r2SCAN + T-matrix and Boltzmann transport run on cubic BN, P in an interstitial position (P(i)), q = +3, defect density 1×10²⁰ cm⁻³, without phonon-carrier scattering (remark: this method missed its lab check on dopants that give free carriers; the defect's scattering is probably a little low) finished: κ_lat at 300 K with defect-induced IFC changes alone (defect mass set to zero) = 320 W m⁻¹ K⁻¹
RPBE on r2SCAN geometries run on Rh on Zr's site in amorphous ZrB2, mean over sites (remark: not checked against measurements; a learned potential made the glass) finished: substitutional formation energy referenced to bulk Rh and bulk Zr = 1.22 eV
rev-vdW-DF2 run on Ge in place of one Al atom 5.7 Å below the Al-terminated NiAl(100) surface (remark: this method missed its lab check on pure metals; the clean slab may be magnetic) finished: energy to replace one aluminum atom with germanium using the elemental solids as reservoirs = 1.10 eV
LAK + Landauer transport run on (11-21)[1-100] symmetric tilt grain boundary of hcp Re (remark: the same calculation in r2SCAN missed its lab check) finished: RA product = 1.05 fΩ m², 1 − T̄ (T̄ = mean electron transmission probability) = 52.8 %, Landauer conductance per unit area = 0.5034 ×10¹⁵ S/m²
harmonic transition-state theory on optB88-vdW//rev-vdW-DF2 run on dissociation of SiCl3OC(CH3)(CHC(CH3)(O))* into SiCl2OC(CH3)(CHC(CH3)(O))* and Cl* on Ru/Si-terminated RuSi(110) (CsCl structure) (remark: the same calculation in rev-vdW-DF2 missed its lab check on barriers; a lower, chelated state may have been missed) finished: log10(k_1/s⁻¹), forward step, T = 200 °C = 3.9, log10(k_1/s⁻¹), forward step, T = 300 °C = 5.3, log10(k_1/s⁻¹), forward step, T = 400 °C = 6.3
harmonic transition-state theory on rev-vdW-DF2 run on RuOF4* + Si* → RuOF3* + SiF* step on the (0001) surface of Ru (remark: this method missed its lab check on barriers) finished: log10 k_fwd (s⁻¹ per site, unit coverages) at 200 °C = 9.0, log10 k_fwd (s⁻¹ per site, unit coverages) at 300 °C = 9.8, log10 k_fwd (s⁻¹ per site, unit coverages) at 400 °C = 10.3, common logarithm of the rate constant of the back reaction in s⁻¹ per site, at 300 °C and unit coverages = -5.7
DFT-r2SCAN run on CuAl (space group C2/m), Cu vacancy, the 4i Cu site whose nearest neighbor is Al at 2.49 Å, cell with β = 125° finished: defect relaxation volume (240-site supercell) = -4.2 Å³, distance from the vacancy to the nearest Al atom = 2.38 Å
DD-r2SCAN run on Ge, substitutional Ag (Ag(Ge)), net magnetization 2 μB (q = -1), 1 μB (q = -2) (remark: the spin is unsure; such values missed their lab check) finished: vertical photoluminescence energy for electron capture at charge -1 = 0.11 eV, vertical absorption energy for exciting an electron from the defect at charge -2 to the conduction band = 0.24 eV, vertical transition energy for radiative hole capture, initial charge state -2 = 0.46 eV, vertical absorption energy for exciting a valence band electron to the defect at charge -1 = 0.60 eV
transition-state theory with Eckart tunneling on PBE0-D3(BJ)//ωB97X-D3(BJ) run on homogeneous gas reaction in which Pt(CH3)2(CO)2 and SiH2Cl2 swap ligands to yield Pt(CH3)Cl(CO)2 and SiH2ClCH3 (remark: not checked against measurements; part of the path wasn't followed, so the barrier may be higher) finished: log10 rate constant (cm3 molecule-1 s-1, 100 °C, high-P limit) = -39.1, log10 rate constant (cm3 molecule-1 s-1, 200 °C, high-P limit) = -34.2, log10 rate constant (cm3 molecule-1 s-1, 300 °C, high-P limit) = -31.0, log10 rate constant (cm3 molecule-1 s-1, 400 °C, high-P limit) = -28.7
r2SCAN+rVV10 run on fluorinated α-Al2O3 (0001) surface with 15.3 bridging F/nm², after uptake of 1.5 HF/nm², removal of one surface atom as AlF3(g), 1.37 nm^2 surface supercell (remark: not checked against measurements; a rebuilt layer, which a real surface needn't reach; an upper bound) finished: ΔE_removal at the most favorable site found, with any ligands drawn from the surface = 3.23 eV
rev-vdW-DF2 run on CH3CCCCH on the (110) surface of molybdenum (remark: this method missed its lab check) finished: ΔE_ads (negative for stable adsorption) = -5.64 eV, reaction energy of formation from gaseous CH4 and gaseous H2 = 3.50 eV
DFT-r2SCAN run on amorphous In-Ga-Zn oxide (In:Ga:Zn = 2:1:1), In atom (bonded to 5 O; 2.97 Å from the defect) at an O vacancy holding two H (charge 0; as two H on metals; the missing O was bonded to 2 Ga and 1 Zn; nearest metals Ga at 1.9 Å, Zn at 1.9 Å, Ga at 2.2 Å, Ga at 2.8 Å and In at 3.6 Å) (remark: not checked against measurements; a learned potential made the glass; includes a lasting rearrangement of the glass; with the core hole its sign may differ) finished: initial-state chemical shift of the In 1s binding energy from its mean in the defect-free film = -0.10 eV, initial-state contribution to the In 1s binding energy shift, referenced to the same atom with no defect present = 0.19 eV
HSE06 on r2SCAN geometries run on amorphous indium gallium zinc oxide with an atomic ratio of In:Ga:Zn = 2:1:3, O atom (bonded to 1 In and 3 Zn; 3.33 Å from the defect) at an O vacancy holding one H (charge +1; as H on metal; the missing O was bonded to 1 In and 2 Zn; nearest metals Zn at 2.0 Å, Zn at 2.2 Å, In at 2.5 Å, Zn at 3.0 Å and In at 3.1 Å) (remark: such values missed their lab check; a learned potential made the glass) finished: ¹⁷O QCC (C_Q) = 2.00 MHz
r2SCAN on r2SCAN+rVV10 geometries run on clean TiN(100), surface Ti atom (bonded to 5 N, and to C of the adsorbate; 0.1 Å below the adsorbate-free surface's top heavy atom) beside intact adsorbed AlMe2Cl, at a coverage of 0.86/nm² finished: ground-state q_Bader(Ti) = 1.81 e, Bader charge on core-ionised Ti, counting the hole's positive charge = 1.43 e
PBE0-D3(BJ) run on gas-phase reaction AlH2(tBu) → AlH3 + Me2C=CH2 finished: magnitude of the imaginary frequency at the transition state = 815 cm⁻¹, d_TS(C-H), breaking bond = 1.676 Å, d_TS(Al-C), breaking bond = 2.140 Å, TS Al-H bond distance (bond being made) = 1.669 Å
CCSD(T)//ωB97X-D3(BJ) run on gas-phase dissociative ionization e⁻ + nPrCOOH → CH3CH2CH2CO2 + H⁺ + 2 e⁻, parent molecule: butyric acid finished: reaction threshold energy from thermochemistry at 0 K = 18.28 eV
RPBE//rev-vdW-DF2 run on the reaction SiH3SiH2SiH2* → SiH3SiH2* + SiH2* on Si-terminated Mo3Si(110) (remark: an adsorbate has partly split; further bonds break past the saddle) finished: activation barrier relative to the adsorbed reactant = 0.47 eV
ωB97X-D3(BJ) run on gaseous GeMe(NMe2)⁻, doublet, anion of: (dimethylamido)(methyl)germanium finished: germanium–carbon distance (centre to ligand) = 2.044 Å, Ge–N distance = 1.948 Å, θ(C–Ge–N) = 96 deg
PBE0-D3(BJ)/SMD//B3LYP-D4 run on the aqueous cleavage of the Ga-Sb bond of Ga(OH)2(H2O)-SbH2 (a cluster model of GaSb) by HCl, 3 further explicit waters, etchant at 1 mol/L, its parts already together, a path on which the metal first binds the new group (remark: this method missed its lab check; includes the metal's uptake of water; the metal may hold too few waters) finished: free energy of the product complex with respect to the isolated reactants at 25 °C = -24.8 kJ/mol
r2SCAN+rVV10 run on wurtzite-structure GaN containing 8.33 at.% strontium and 8.33 at.% titanium relative to total cations, cell and ions relaxed to zero stress, one Ga40Sr4Ti4N48 SQS cell, single ferroelectric domain finished: clamped-ion piezoelectric constant e33 = -0.89 C m⁻², internal-strain contribution to the piezoelectric constant e33 = 1.73 C m⁻², clamped-ion elastic stiffness C33 = 403 GPa
HISS run on a Si dangling bond (backed by three N) near the interface of SiO2 on Si3N4, 6.8 Å into the amorphous Si3N4 from interface 1 (remark: one site in one model; a metastable level in HSE06; a nearby site is lower; a lower state of another sort isn't counted; the same calculation in HSE06 missed its lab check) finished: ε(+1/0) − E_VBM, a-Si3N4 = 4.18 eV, ε(0/-1) − E_VBM, a-Si3N4 = 3.93 eV
RPBE//rev-vdW-DF2 run on CH3OH adsorbed on Si-terminated MnP-type RhSi(011) (axes b < a < c) (remark: the same calculation in rev-vdW-DF2 missed its lab check) finished: ΔE_ads (negative for stable adsorption) = -0.32 eV, reaction energy to form it from the gases CH4, H2O and H2 = 0.97 eV
DFT-HSE06 run on monoclinic Ga2O3, Pb substituting for Ga (Pb(Ga)), Wyckoff position 4i, 6-fold coordinated by O, average bond length 2.00 Å (remark: spin-orbit coupling matters here, and is left out; the host's gap may be too narrow; this method missed its lab check) finished: transition level (+/−) above E_v = 3.41 eV, transition level (+/−) below E_c = 0.82 eV
DFT (LDA) run on monoclinic (P21/c) Hf0.5Zr0.5O2 with Co on 6.25% of the cation sites and compensating vacancies on 3.12% of the O sites, stress-free, one quasi-random Hf15Zr15Co2O62 cell (remark: the gap is narrow, which makes responses unsure) finished: mean static dielectric constant at fixed strain = 18.1, lowest principal static κ at fixed strain = 15.2, second-largest principal static permittivity at constant strain = 18.9, ε_max^S (static, largest principal value) = 20.1